DFT results

| crystal | space group | theory | result | measured |
|---|---|---|---|---|
| Ca3NF3 | Pm-3m | the Bethe-Salpeter equation for an X-ray absorption spectrum (on r²SCAN's bands) | Bethe–Salpeter N 1s photoabsorption cross section at the lowest-energy peak 3.60 Mb | - |
| chalcopyrite zinc germanium phosphide | No. 122 | r²SCAN+rVV10 | calculated density 4.21 g cm⁻³; energy above the convex hull of competing phases -46 meV atom⁻¹; cohesion energy 3.49 eV/atom | density = 4.12 g/cm³ (single crystal) |